According to HSE06 hybrid DFT, the (1 0 0) face of Se3Sn (space group P21/m) (d_slab = 16.8 Å) has a VBM depth below vacuum of 4.74 eV.

According to DFT (PBEsol), the (11-20) face of Cd3MgSTe3 (space group R3m) (d_slab = 11.2 Å) has a VBM depth below vacuum of 5.49 eV.